HSE06 predicts that a single oxygen vacancy with an added SH unit near the amorphous HfO2/amorphous In2O3 heterointerface (0.6 angstroms inside the In2O3 (amorphous) from interface 1) (remark: one site in one model; a lower structure may be missing; the passivant doesn't stay bonded at the defect; includes a wider rearrangement of the stack; not checked against measurements) has a passivation reaction energy (negative if exothermic) exchanging atoms with orthorhombic S8 and H2 molecules (Fermi level at mid-gap of amorphous In2O3) of -1.52 eV and a reaction energy for passivating the defect with H2S and liberating 1/2 H2, Fermi level at the middle of the amorphous In2O3 band gap (exothermic negative) of -1.10 eV.
HSE06 predicts that a Si dangling bond (backed by three C) with added SH near the interface of SiO2 on the polar faces of 4H-SiC (interface 1 (SiO2 on the silicon face, (0001), of 4H-SiC), 0.8 Å into the 4H-SiC) (remark: one site in one model; the site was built around H, so may be tight; a lower structure may be missing; the passivant also bonds to other atoms; not checked against measurements) has a passivation reaction energy (negative if exothermic) exchanging atoms with orthorhombic S8 and H2 molecules (Fermi level at mid-gap of 4H-SiC) of -0.21 eV and a passivation reaction energy (negative if exothermic) from H2S, releasing 1/2 H2 (Fermi level at mid-gap of 4H-SiC) of 0.22 eV.